DFT results

PET-OMat-S+D3(BJ) (machine-learned potential) predicts that Zn2SnGeN4 (space group Pc) (at 2.5 GPa) has a volume of 12 Å³ per atom.

GFN1-xTB (tight binding) predicts that Ge3Si11 (space group Imm2) (at 1.5 GPa) (remark: doubtful) has an effective mass of electrons of 0.47 m_0.

GFN1-xTB (tight binding) predicts that trigonal In3GaN4 (space group P3m1, trigonal) (uniaxial strain ε = -1.6% along [0001]) has a volume of 16 Å³ per atom.

DFT-PBEsol gives trigonal Cu3In2AlO6 (space group P-3m1, trigonal) an a-axis length of 3.150 Å, a lattice constant c of 17.34 Å, a crystallographic density Dx of 6.056 g cm⁻³ and a nearest-neighbor distance averaged over all atoms of 1.901 Å.

rev-vdW-DF2 predicts that monoclinic Ge4SSe2Te (space group Pm, monoclinic) (uniaxial strain ε = +2.4% along [100]) has a maximum first-shell bond length around germanium of 2.618 Å and an avg. transverse strain εT of -0.721 %.

DFT-PBEsol predicts that monoclinic Ni3Ag3Sn2 (space group Pm, monoclinic) has a volume of 15 Å³ per atom.

DFT-r2SCAN gives orthorhombic CaAg2CrF7 (space group Ima2, orthorhombic) a magnetic moment per atom of 0.3 μB per atom.

PET-OMat-S (machine-learned potential) predicts that orthorhombic PdAuBi8 (space group C222, orthorhombic) (-2% isotropic strain within the (100) plane) has a volume of 29 Å³ per atom.

DFT-r2SCAN gives Y3Sc4N7 (space group C2/m) (C2/m order with 43% unlike pairs) a volume of 13 Å³ per atom.

DFT-PBEsol gives a sheet of SnPtS2Se2 (+2% uniaxial strain in its plane, at right angles to a shortest lattice vector) (remark: doubtful) an EA of 4.6 eV.

PBE+U predicts that orthorhombic KMnTiO4 (space group Pmc2_1, orthorhombic) has a volume of 13 Å³ per atom.

DFT-r2SCAN gives monoclinic Mg2InVO6 (space group Cc, monoclinic) (+3% isotropic strain within the (001) plane) a calculated smallest direct gap of 2.092 eV.